We ran ωB97X-D3(BJ) on gaseous CH3GeH2SiH(CH3)CH3 and found that its net dipole moment is 1.37 D.

We ran HSE06 ΔSCF on r2SCAN+rVV10 geometries on a Hf atom (in Cl3Hf; bonded to 3 Cl, and to 3 O of the surface) of reacted HfCl4 (split into Cl3Hf (on O and Y) and Cl (on Y)) on adsorbate-free Y<sub>2</sub>O<sub>3</sub>(111) in the bixbyite structure (adsorbed at a surface density of 0.52 × 10¹⁴ per cm²) (remark: its lab check passed, but had no case like this; its calibration, in a metal, may not carry over; other products may be lower; less sure for a transition metal in a compound) and found that its Hf 4f7/2 BE (vs. E<sub>vac</sub> of the adsorbate-free surface, one-point calibration to experiment) is 20.93 eV.

We ran r2SCAN on tin-doped P6₃mc InN with 1.39% substitution on the indium sublattice (4.5×10²⁰ dopant atoms/cm³) (periodic neutral impurities, r2SCAN lattice of the undoped host, spin-orbit coupling neglected) (remark: not checked against measurements) and found that its valence-band shift ΔE<sub>v</sub> relative to the undoped crystal, aligned at the host cores is -0.024 eV, its Bloch spectral weight of the VB edge is 99 % and its Sn character at the top of the valence band is 0.1 %.

When Nb-for-Hf substitution in a monoclinic HfO<sub>2</sub>(010) stack with TiN(001) electrodes on both sides and 7.5 extra O per nm² (interface 1, 3.0 Å from the electrode's outer plane, site bound to 7 O, 9.4×10¹³ /cm²) is calculated with r2SCAN (remark: one site in one model; not checked against measurements), the formation energy at the electrode's Fermi level (against bcc Nb and hcp Hf) is 2.26 eV.